Simulation summary

Mg-Ru-In compound Mg$_{5}$Ru$_{4}$In in #123 / PET-OMat-S (machine-learned potential) / ΔH$_{f}$ 0.16 eV per atom
Mn2Ni3Ge in P63/mmc / GGA-PBEsol / ΔH$_{f}$ -0.13 eV per atom